Computed values

Q: What does HSE06 give for chalcopyrite CuInTe2 (+5.4% shear deformation between [110] and [001])?
A: The calculated band gap Eg is 0.89 eV.
Experiment gives unstrained CuInTe2 (chalcopyrite, I-42d) a band gap of 0.96 eV (300 K).

Q: What does optB86b-vdW give for GeIKO6 (P312) (-1.2% [1-100] uniaxial strain)?
A: The total energy per atom referenced to zero strain is 0.979 meV per atom and the axial stress under uniaxial loading (tensile positive) is -1.642 GPa.

Q: What does Stillinger-Weber (force field) give for Cd2Hg3STe4 (Cm) (remark: without LO-TO splitting)?
A: The highest phonon wavenumber at q = 0 (without LO–TO splitting) is 328 cm⁻¹.

Task: estimate the r2SCAN+D3(BJ)-ATM result for AlAs4Ga2In (Pmm2).
Answer: volume 23.9 Å³/atom